Calculated properties

According to LAK on r2SCAN geometries, an O atom (bonded to 2 Ga and 1 Zn; 1.91 Å from the defect) at interstitial H (charge +1; as a hydroxyl; nearest metals In at 2.6 Å, Ga at 2.7 Å, Zn at 2.7 Å, Zn at 2.8 Å and Ga at 3.0 Å) in amorphous InGaZnO4 (remark: such values missed their lab check; a learned potential made the glass) has a C_Q (e²qQ/h) of ¹⁷O of 4.15 MHz.